Simulation summary

BN (F-43m), Si on B's site next to a vacancy of N, charge -1, spin 1/2, about C1 symmetry, nucleus: B with 4 N at 1.55 to 1.57 Å, 2.48 Å from the atom with the most spin; HSE06 (remark: in a test radical the isotropic part was over 25% off the all-electron value); principal ¹¹B hyperfine value (smallest in size) 11.1 MHz; principal ¹¹B hyperfine value (middle in size) 11.5 MHz; principal ¹¹B hyperfine value (largest in size) 17.0 MHz; core-polarization part of the isotropic ¹¹B hyperfine coupling -1.48 MHz